[LDA] KHgSe (C2/m): calculated band gap = 0.61 eV
[HSE06] Np2Pd2In (P4/mbm) (remark: not the ground state): calculated band gap = 0.00 eV
[r2SCAN] FePt2Zn(110) surface (P4/mmm), 7.8 Å film: calculated band gap = 0.00 eV
[MS-B86bl] SrSnS2 (Pmn2_1): calculated band gap = 0.65 eV
[LDA] SrPdSb, slab model of the (11-20) surface, about 9 Å thick (on the ordered crystal's own axes): calculated band gap = 0.00 eV
[r2SCAN] Cu3Ru3NbIr (P3m1): calculated band gap = 0.00 eV
[HSE12s] Ga3Al2N2P3(100) surface (I-4m2), 3.6 Å film (remark: doubtful: the cells may differ in a second way, such as a distortion that only some of them made, so their differences needn't come from the stated change): calculated band gap = 1.98 eV
[r²SCAN+rVV10] SrPd2Al (R-3m), (10-10) surface, 10.0 Å film: calculated band gap = 0.00 eV
[PBEsol] FeIrPt6(100) surface (I4/mmm), 7.7 Å film: calculated band gap = 0.00 eV
[HSEsol+SOC] Cs2PdNiH6 (P-3m1): calculated band gap = 0.62 eV
[WC] ZnWO4(010) surface (P2_1/c), 4.7 Å film (remark: doubtful: the cells may differ in a second way, such as a distortion that only some of them made, so their differences needn't come from the stated change): calculated band gap = 2.96 eV
[LDA] Li3PS2O2 (Fmm2) (remark: doubtful: it relaxed to a cell whose proportions differ from the given one's by over 8%): calculated band gap = 3.13 eV
[HISS] WPt3Ni (C2/c): calculated band gap = 0.00 eV
[WC] K2HfH6(10-10) surface (P-62m), 10.9 Å film: calculated band gap = 3.25 eV
[HSE06] BeHgS2 (Pmn21), (100) surface, 5.5 Å film: calculated band gap = 3.04 eV
[SCAN+rVV10] In2Ga3BAs6 (Pm) (remark: doubtful: the gap is so narrow that the bands may be crossed or inverted): calculated band gap = 0.02 eV
[HSE06] HgP2(100) surface (Pna2_1), 9.8 Å film: calculated band gap = 1.81 eV
[HSE06] BaLa3(110) surface (P4/mmm), 5.2 Å film: calculated band gap = 0.00 eV
[HISS] Mg2ZnN2 (I4/mmm): calculated band gap = 1.72 eV
[r2SCAN] Ru3Pt2Ni(010) surface (Cm), 5.4 Å film: calculated band gap = 0.00 eV
[HSE06] cementite-type Cr3C: calculated band gap = 0.00 eV
[r²SCAN+SOC] PdAg3(100) surface (Pmmn), 4.7 Å film: calculated band gap = 0.00 eV
[LDA] Sn2SiGe3(100) surface (I-4m2), 8.4 Å film, hydrogen-capped: calculated band gap = 0.54 eV
[BEEF-vdW] RuIn3, slab model of the (100) surface, about 7 Å thick, with Pb for the outermost In: calculated band gap = 0.00 eV
[HSEsol] Au4ZnGe(010) surface (Fddd), 6.7 Å film: calculated band gap = 0.00 eV
[r2SCAN] TlNbOF4(100) surface (C2), 9.3 Å film: calculated band gap = 4.64 eV
[HISS] Ba2NiO4 (I4/mmm), (001) surface, 6.4 Å film: calculated band gap = 0.00 eV
[HSE06] Nb2C, slab model of the (010) surface, about 8 Å thick: calculated band gap = 0.00 eV
[LDA] CaPbSn2O6 (P4/mmm): calculated band gap = 1.15 eV
[PBEsol] Be2SnGeP4(100) surface (I-4), 5.3 Å film (remark: doubtful: the cells may differ in a second way, such as a distortion that only some of them made, so their differences needn't come from the stated change): calculated band gap = 0.37 eV
[vdW-DF3-opt1] ordered Hf0.6Zr0.4Se2 (C2/m), free-standing 2D crystal, 1 layer: calculated band gap = 0.51 eV
[r2SCAN] ZrCo6Si6(10-11) surface (P6/mmm), 11.0 Å film: calculated band gap = 0.00 eV